Calculations on BiKP₂S₆ (P2₁) with DFT-r2SCAN yield an energy offset between the first and second valence bands of 0.05 eV. Calculations on C₁₀H₈N₂Se (P-1) with r²SCAN+rVV10 yield an energy offset between the first and second valence bands of 0.23 eV. With DFT-r2SCAN, we obtain for Hf2TiNi4Sb4 (I-42m) an energy offset between the first and second valence bands of 0.23 eV. With r²SCAN+rVV10, we obtain for Br₂Cu₂ITl (P2₁/m) an energy offset between the first and second valence bands of 0.01 eV. Calculations on Br₇Cu₇P₁₂S₉ (P6₃mc) with DFT-r2SCAN yield an energy offset between the first and second valence bands of 0.00 eV. Calculations on AlBaGaSe₄ (P4/nbm) with r²SCAN+rVV10 yield an energy offset between the first and second valence bands of 0.00 eV. Calculations on rock-salt RbF (Fm-3m) with DFT-r2SCAN yield an energy offset between the first and second valence bands of 0.00 eV. With r²SCAN+rVV10, we obtain for Cl₂DyGeY (P3m1) an energy offset between the first and second valence bands of 0.00 eV. With r²SCAN+rVV10, we obtain for AgBr₆Li₂Sc (R3) an energy offset between the first and second valence bands of 0.00 eV. With DFT-r2SCAN, we obtain for LiPbAuS2 (P2/c) an energy offset between the first and second valence bands of 0.77 eV. With DFT-r2SCAN, we obtain for RbIn5S8 (C2/m) an energy offset between the first and second valence bands of 0.10 eV. Calculations on C₁₄H₁₄N₄O₆ (P-1) with r²SCAN+rVV10 yield an energy offset between the first and second valence bands of 0.76 eV. Calculations on Rb2NaInSb2 (Ibam) with r²SCAN+rVV10 yield an energy offset between the first and second valence bands of 0.08 eV. Calculations on NZP-type CaO₂₄P₆Zr₄ with DFT-r2SCAN yield an energy offset between the first and second valence bands of 0.00 eV. With r²SCAN+rVV10, we obtain for C₆H₈CaO₇ (C2/m) an energy offset between the first and second valence bands of 0.16 eV. Calculations on K₃Rb₃S₂Se₄ (P-62m) with r²SCAN+rVV10 yield an energy offset between the first and second valence bands of 0.00 eV.